{"compound": "a free-standing (110) film of 8 cation layers cut from anatase (I41/amd) TiO2", "system": "bare", "method": "r2SCAN on r2SCAN+rVV10 geometries", "remark": "not checked against measurements; these methods wrongly put other TiO2 phases below rutile", "energy relative to the bulk rutile (P42/mnm) phase [meV per cation]": 476.9, "energy of the crystal that it was cut from relative to the bulk rutile (P42/mnm) phase [meV per cation]": -42.5}